We ran HSE06 on r²SCAN geometries on a Zn atom (bonded to 4 O; 3.77 Å from the defect) at an O vacancy holding two H (charge +2; as one H on metal and a hydroxyl; the missing O was bonded to 2 In and 2 Zn; nearest metals In at 2.0 Å, Zn at 2.5 Å, In at 2.8 Å, Zn at 3.1 Å and Zn at 3.5 Å) in amorphous In-Ga-Zn-O (In:Ga:Zn = 1:1:2) (remark: such values missed their lab check; a learned potential made the glass) and found that its electric quadrupole interaction constant C_Q(⁶⁷Zn) is -19.3 MHz.
When a Zn atom (bonded to 5 O; 2.51 Å from the defect) at interstitial H (charge +1; as a hydroxyl; nearest metals Zn at 2.5 Å, Zn at 2.5 Å, In at 2.7 Å, Ga at 3.0 Å and Ga at 3.0 Å) in amorphous InGaZnO₄ generated with a cooling rate of 270 K/ps is calculated with DFT-r2SCAN (remark: such values missed their lab check; a learned potential made the glass; the sign means little, as η is near 1), the electric quadrupole interaction constant C_Q(⁶⁷Zn) is 8.6 MHz and the quadrupolar asymmetry parameter η_Q is 0.96.
When a Zn atom (bonded to 4 O at 1.90 to 2.20 Å) in amorphous InZnO_x (In/Zn = 1/3) (defect-free, quenched sample 1) is calculated with HSE06 on r²SCAN geometries (remark: such values missed their lab check; a learned potential made the glass), the electric quadrupole interaction constant C_Q(⁶⁷Zn) is 25.8 MHz.
We ran LAK on r²SCAN geometries on a Zn atom (bonded to 4 O; 2.34 Å from the defect) at interstitial H (charge +1; as a hydroxyl; nearest metals Zn at 2.3 Å, Zn at 2.4 Å, Zn at 2.4 Å, Zn at 2.5 Å and Zn at 2.9 Å) in amorphous InZnO_x (In/Zn = 1/5) (remark: such values missed their lab check; a learned potential made the glass; includes a lasting rearrangement of the glass) and found that its electric quadrupole interaction constant C_Q(⁶⁷Zn) is 21.6 MHz.
We ran HSE06 on r²SCAN geometries on a Zn atom (neighbours O at 1.96, 2.01 and 2.06 Å; H at 1.65 Å; nearest metal Zn at 2.91 Å; 1.65 Å from the defect) at interstitial H (charge -1; as H on metal; nearest metals Zn at 1.6 Å, Zn at 1.9 Å, Zn at 2.6 Å, Zn at 2.8 Å and Zn at 2.9 Å) in amorphous In-Ga-Zn-O (In:Ga:Zn = 1:1:4) (remark: such values missed their lab check; a learned potential made the glass; usually not the lowest form at this charge; includes a lasting rearrangement of the glass) and found that its electric quadrupole interaction constant C_Q(⁶⁷Zn) is 17.3 MHz and its quadrupolar asymmetry parameter η_Q is 0.39.
When a Zn atom (bonded to 5 O at 1.93 to 2.48 Å) in amorphous In-Ga-Zn oxide (In:Ga:Zn = 4:2:3) (defect-free, quenched sample 5) is calculated with LAK on r²SCAN geometries (remark: such values missed their lab check; a learned potential made the glass), the electric quadrupole interaction constant C_Q(⁶⁷Zn) is -18.5 MHz.
We ran DFT-r2SCAN on a Zn atom (bonded to 4 O; 2.38 Å from the defect) at interstitial H (charge +1; as a hydroxyl; nearest metals Ga at 2.4 Å, Zn at 2.4 Å, Ga at 2.6 Å, In at 2.9 Å and Ga at 3.1 Å) in amorphous In-Ga-Zn-O (In:Ga:Zn = 1:3:6) (remark: such values missed their lab check; a learned potential made the glass) and found that its electric quadrupole interaction constant C_Q(⁶⁷Zn) is -22.3 MHz and its quadrupolar asymmetry parameter η_Q is 0.44.
When a Zn atom (bonded to 4 O at 1.90 to 2.05 Å) in amorphous In-Ga-Zn-O (In:Ga:Zn = 2:1:1) (defect-free, quenched sample 2) is calculated with LAK on r²SCAN geometries (remark: such values missed their lab check; a learned potential made the glass; the sign means little, as η is near 1), the electric quadrupole interaction constant C_Q(⁶⁷Zn) is 16.1 MHz.
When a Zn atom (neighbours O at 1.93, 1.99, 2.02 and 2.05 Å; nearest metal Zn at 2.96 Å; 2.33 Å from the defect) at interstitial H (charge +1; as a hydroxyl; nearest metals Zn at 2.3 Å, Zn at 2.4 Å, Zn at 2.5 Å, Zn at 2.7 Å and Zn at 2.7 Å) in amorphous GaZnO_x (Ga/Zn = 1/5) is calculated with DFT-r2SCAN (remark: such values missed their lab check; a learned potential made the glass; includes a lasting rearrangement of the glass), the electric quadrupole interaction constant C_Q(⁶⁷Zn) is 32.6 MHz and the quadrupolar asymmetry parameter η_Q is 0.30.
We ran LAK on r²SCAN geometries on a Zn atom (bonded to 4 O at 1.91 to 2.04 Å) in amorphous GaZnO_x (Ga/Zn = 5/1) (defect-free, quenched sample 1) (remark: such values missed their lab check; a learned potential made the glass) and found that its electric quadrupole interaction constant C_Q(⁶⁷Zn) is 16.7 MHz.
We ran LAK on r²SCAN geometries on a Zn atom (neighbours O at 1.88, 1.93 and 2.00 Å; nearest metal In at 3.00 Å; 2.36 Å from the defect) at an O vacancy (charge +2; the missing O was bonded to 2 In and 2 Zn; nearest metals In at 2.2 Å, In at 2.3 Å, Zn at 2.4 Å, Zn at 2.8 Å and Zn at 3.0 Å) in amorphous In-Ga-Zn-O (In:Ga:Zn = 3:1:1) (remark: such values missed their lab check; a learned potential made the glass) and found that its electric quadrupole interaction constant C_Q(⁶⁷Zn) is 48.0 MHz and its quadrupolar asymmetry parameter η_Q is 0.63.
We ran LAK on r²SCAN geometries on a Zn atom (bonded to 5 O; 3.66 Å from the defect) at an O vacancy (charge 0; the missing O was bonded to 3 Ga; nearest metals Ga at 1.4 Å, Ga at 1.6 Å, Ga at 3.3 Å, Zn at 3.3 Å and Zn at 3.3 Å) in amorphous In-Ga-Zn-O (In:Ga:Zn = 1:3:2) (remark: such values missed their lab check; a learned potential made the glass) and found that its electric quadrupole interaction constant C_Q(⁶⁷Zn) is 14.9 MHz.